Calculated properties

[HSE06] Ge3SiC4 [Pm] (remark: without LO-TO splitting): top optical phonon = 1108 cm⁻¹
[PBEsol] CaYPt4In2 [P-6m2, No. 187]: lowest optical phonon at the zone centre (negative if imaginary) = 54.81 cm⁻¹, resistivity from phonons at 300 K (in the basal plane) = 13.95 μΩ cm, resistivity from phonons at 300 K (along c) = 21.23 μΩ cm, electron-phonon coupling constant λ = 0.259, electrons' mean free path at 300 K = 10.78 nm
[PBEsol] Au2AgAl [Cmmm]: volume = 16.4 Å³ per atom
[PBEsol] TaMoN2 [Pmn21, No. 31]: elastic Debye temperature = 308.9 K
[PBEsol] EuZn2GaSi [I4mm, No. 107]: net moment = 1.37 μB per atom
[rVV10] Hf3S4Se2 [P3m1, No. 156]: mean electron mass = 0.62 electron masses
[PBEsol] K3NaC4N4 [Pm, No. 6] (remark: doubtful: the cell and its end members may not have kept one structure): energy of mixing from KCN and NaCN in the Pnma structure = 4.396 meV/atom
[PET-OMAD-S (machine-learned potential)] Ga2PN [Cm, No. 8]: volume = 15.4 Å³ per atom